First-principles data

At the PBE+D3(BJ) level, CdZrO2Br2 [P4mm, No. 99] shows a theoretical minimum direct energy gap of 1.439 eV.
According to PBEsol, Pb3ZrTi2O9 [Cmmm, No. 65] (pressurized to 6 GPa) has a theoretical minimum direct energy gap of 2.050 eV.
According to PBEsol, BaSrZrTiO6 [Pmmm] has a theoretical minimum direct energy gap of 2.391 eV.
At the AM05 level, LaYGa2S6 [R32, No. 155] (pressurized to 15 GPa) shows a theoretical minimum direct energy gap of 0.645 eV.
At the HSE06@PBE level, InAl3N4 [P-6m2] shows a theoretical minimum direct energy gap of 3.213 eV.
At the LDA level, AlBN2 [P-62m, No. 189] (pressurized to 1 GPa) shows a theoretical minimum direct energy gap of 2.458 eV.
According to PBEsol, HfTiO4 [P-4m2, No. 115] has a theoretical minimum direct energy gap of 2.382 eV.
According to TASK, tetragonal YOCl [P4/nmm] has a theoretical minimum direct energy gap of 6.671 eV.